Within r²SCAN, an O atom (bonded to 3 In; 3.40 Å from the defect) at interstitial H (charge +1; as a hydroxyl; nearest metals Zn at 2.4 Å, In at 2.7 Å, In at 2.9 Å, Zn at 2.9 Å and In at 2.9 Å) in glassy InGaZnO₄ (remark: not checked against measurements; a learned potential made the glass; includes a lasting rearrangement of the glass; without the cell's charged background, about 0.2 eV higher per unit of positive charge; with the core hole its sign may differ) is found to have an initial-state O 1s binding-energy shift (relative to its element's mean in the defect-free film) of -0.14 eV and an initial-state O 1s binding-energy shift (relative to the same atom without the defect) of 0.10 eV.